crystal	symmetry	case	theory	result
Re2OsC	P-6m2	-	DFT-PBEsol	magnetic moment 0.00 Bohr magnetons per atom
Ni2BeSi2	P-3m1	(0001) surface, no spin	DFT-r2SCAN	E_surf 1.86 J/m2
Ga(SeO4)F	Pnma	-	DFT-HSE06	formation enthalpy -1.31 eV per atom
RbNiGa4As2	R-3m	spin-orbit: if heavy	DFT-r2SCAN	phonon-limited resistivity along the most conductive direction at 300 K 16.68 uOhm cm; ratio of the resistivity along the least conductive direction to that along the most conductive 122.22; electrical resistivity due to phonon scattering at 77 K in the Ziman approximation, using r2SCAN with any correction for spin-orbit interaction 3.88 uOhm cm; phonon-limited TCR at 300 K (r2SCAN, including any SOC correction) 0.363 % per K; Drude relaxation time at 300 K (r2SCAN, with any spin-orbit correction) 19.3 fs; ħω_p (r2SCAN, incl. any SOC correction) 3.19 eV
Sc2SbSe	Pmmn	-	DFT-r2SCAN	spin polarization of the current (negative for minority spin) 0.00 %; lowest Drude plasma frequency in any crystal direction 2.79 eV; ħω_p (largest principal component) 3.97 eV; resistivity–mean free path product 21.8 10⁻¹⁶ Ω m²; ρ × λ (best axis) 14.7 10⁻¹⁶ Ω m²; resistivity–mean free path product along the least favorable axis 30.5 10⁻¹⁶ Ω m²
Mg3Hf2TiPt6	I4/mmm	-	DFT-r2SCAN	formation enthalpy -1.01 eV per atom
RaSrGe	Pnma	temperature: 300	DFT-r2SCAN	lattice thermal conductivity along the c axis at 300 K (BTE, r2SCAN) 0.93 W/m-K
Bi4Sn3Te4	R-3m	-	r2SCAN, intrinsic part, bands filled at 300 K	r2SCAN SHC 319 ħ/e S/cm; SHC for spin along the spin-current direction (r2SCAN) 169 ħ/e S/cm
AlGeO3	P21/c	-	G0W0 with spin-orbit coupling	computed E_g 7.35 eV
MoTc4Si3	C2/m	(10-1) surface	DFT-r2SCAN	E_surf 2.29 J/m2
YAg3Se3	R-3	-	HSEsol	magnetic moment 0.00 Bohr magnetons per atom
LaTiS3	Pnma	-	DFT-r2SCAN	absorption length at 30.4 nm (TDDFT) 31.6 nm; absorption length at 58.4 nm (TDDFT) 9.6 nm; reflectance at a wavelength of 30.4 nm from time-dependent density functional theory 0.35 %; reflectance at a wavelength of 58.4 nm from time-dependent density functional theory 13.3 %
SiP	I4/m	-	DFT-r2SCAN	shear modulus μ 36 GPa; E 84 GPa
Ca3Al2Ge3O12	C2	-	r2SCAN, without spin-orbit coupling, over all directions	m_e* 0.43 m_0
LiSi5C5	P3m1	-	DFT-r2SCAN	magnetic moment 0.00 Bohr magnetons per atom
BiInTe	Pnma	(101) slab	r2SCAN+rVV10	E_surf 0.51 J/m2